Simulation summary

According to r2SCAN meta-GGA, orthorhombic lithium orthoarsenate (Li3AsO4) in Pmn2_1, #31 (at 600 K) has a median free path (heat carriers) of 19 nm, a median speed (heat carriers) of 3.3 km/s and a median lifetime (heat carriers) of 5.6 ps.